DFT results

adlayer of atomic Ni on Ni/Si-terminated NiSi(010) (axes b < a < c), 1.16 nm² of surface per periodic cell; r2SCAN+rVV10//rev-vdW-DF2 (remark: not checked against measurements; the surface itself rearranges; at best metastable in rev-vdW-DF2; lies above a mixture of thinner and denser layers in rev-vdW-DF2; may include the slab's own magnetism; may be far too high, as forms that rebuild the surface were set aside); mean energy of formation per adsorbate from Ni(s) at 20.8 per nm²: 0.11 eV
an adlayer of TiCp on Si/Ti-terminated C54-TiSi2(131) (axes a < b < c), 1.84 nm² cell; RPBE//rev-vdW-DF2 (remark: not checked against measurements); mean formation energy per adsorbate at 0.5 per nm², against Ti(s), CH4(g) and H2(g): 4.79 eV; mean formation energy per adsorbate at 1.1 per nm², against Ti(s), CH4(g) and H2(g): 4.85 eV; mean formation energy per adsorbate at 1.6 per nm², against Ti(s), CH4(g) and H2(g): 4.88 eV; mean formation energy per adsorbate at 2.2 per nm², against Ti(s), CH4(g) and H2(g): 4.85 eV; mean formation energy per adsorbate at 2.7 per nm², against Ti(s), CH4(g) and H2(g): 4.94 eV; mean formation energy per adsorbate at 3.3 per nm², against Ti(s), CH4(g) and H2(g): 5.15 eV
adlayer of CuCp on Al/Cu-terminated θ-CuAl2(101), 1.88 nm² of surface per periodic cell; rev-vdW-DF2 (remark: not checked against measurements); mean formation energy per adsorbate at 0.5 per nm², against Cu(s), CH4(g) and H2(g): 5.08 eV; mean formation energy per adsorbate at 1.1 per nm², against Cu(s), CH4(g) and H2(g): 5.08 eV; mean formation energy per adsorbate at 2.7 per nm², against Cu(s), CH4(g) and H2(g): 5.30 eV; mean formation energy per adsorbate at 3.2 per nm², against Cu(s), CH4(g) and H2(g): 5.42 eV; mean formation energy per adsorbate at 4.3 per nm², against Cu(s), CH4(g) and H2(g): 5.55 eV; mean formation energy per adsorbate at 5.3 per nm², against Cu(s), CH4(g) and H2(g): 6.14 eV
adlayer of acac on Al/Cu-terminated η2-CuAl(001) (axes b < c < a), 1.48 nm² cell, acac: acetylacetonate; rev-vdW-DF2 (remark: not checked against measurements; may be far too high, as forms that rebuild the surface were set aside); adlayer energy of formation normalized per adsorbate, 4.7 adsorbates per nm², reference gases CH4, H2O and H2: 4.13 eV
CH adlayer on the Ir(100) surface, 1.19 nm² of surface per periodic cell; r2SCAN+rVV10//rev-vdW-DF2 (remark: the surface itself rearranges; a forced packing, past saturation); E_f per adsorbate at 14.3 nm⁻² (average, referenced to CH4(g) and H2(g)): 1.38 eV
overlayer of C2H5 on Al-terminated NiAl(100), 1.0 nm² of surface per periodic cell; r2SCAN+rVV10//rev-vdW-DF2 (remark: not checked against measurements; a forced packing, past saturation); E_f per adsorbate at 10.0 nm⁻² (average, referenced to CH4(g) and H2(g)): 1.47 eV; E_f per adsorbate at 12.1 nm⁻² (average, referenced to CH4(g) and H2(g)): 2.39 eV
CHC adlayer on the Rh(100) surface, 1.16 nm² of surface per periodic cell; optB88-vdW//rev-vdW-DF2; E_f per adsorbate at 0.9 nm⁻² (average, referenced to CH4(g) and H2(g)): 1.88 eV; E_f per adsorbate at 3.4 nm⁻² (average, referenced to CH4(g) and H2(g)): 1.92 eV; E_f per adsorbate at 5.2 nm⁻² (average, referenced to CH4(g) and H2(g)): 1.99 eV; E_f per adsorbate at 6.9 nm⁻² (average, referenced to CH4(g) and H2(g)): 2.06 eV; E_f per adsorbate at 7.7 nm⁻² (average, referenced to CH4(g) and H2(g)): 2.36 eV; E_f per adsorbate at 8.6 nm⁻² (average, referenced to CH4(g) and H2(g)): 2.64 eV
overlayer of Al(CH3) on Al-terminated Ni2Al3(10-11), 1.21 nm² of surface per periodic cell; r2SCAN+rVV10//rev-vdW-DF2 (remark: not checked against measurements); mean formation energy per adsorbate at 0.8 per nm², against Al(s), CH4(g) and H2(g): -0.01 eV; mean formation energy per adsorbate at 4.1 per nm², against Al(s), CH4(g) and H2(g): 0.01 eV; mean formation energy per adsorbate at 5.8 per nm², against Al(s), CH4(g) and H2(g): -0.05 eV; mean formation energy per adsorbate at 8.3 per nm², against Al(s), CH4(g) and H2(g): 0.01 eV; mean formation energy per adsorbate at 9.1 per nm², against Al(s), CH4(g) and H2(g): 0.18 eV; mean formation energy per adsorbate at 9.9 per nm², against Al(s), CH4(g) and H2(g): 0.32 eV
NH2 adlayer on Al-terminated tetragonal D0₂₃ ZrAl3(110), 1.47 nm² of surface per periodic cell; r2SCAN+rVV10//rev-vdW-DF2 (remark: not checked against measurements; the surface itself rearranges; at best metastable in rev-vdW-DF2; lies above a mixture of thinner and denser layers in rev-vdW-DF2; may be far too high, as forms that rebuild the surface were set aside); E_f per adsorbate at 15.0 nm⁻² (average, referenced to NH3(g) and H2(g)): -0.44 eV
an adlayer of CH3O on Si/Ti-terminated Ti5Si3(0001), 1.44 nm² cell; RPBE//rev-vdW-DF2 (remark: not checked against measurements; the surface itself rearranges; the program warned about an electronic state); adlayer energy of formation normalized per adsorbate, 9.7 adsorbates per nm², reference gases CH4, H2O and H2: 0.92 eV
CH3CH(CH2)CH3-covered Al/Ru-terminated RuAl(110), 1.01 nm² of surface per periodic cell; optB88-vdW//rev-vdW-DF2 (remark: not checked against measurements; a forced packing, past saturation); E_f per adsorbate at 5.9 nm⁻² (average, referenced to CH4(g) and H2(g)): 2.81 eV; E_f per adsorbate at 6.9 nm⁻² (average, referenced to CH4(g) and H2(g)): 3.70 eV; E_f per adsorbate at 7.9 nm⁻² (average, referenced to CH4(g) and H2(g)): 4.85 eV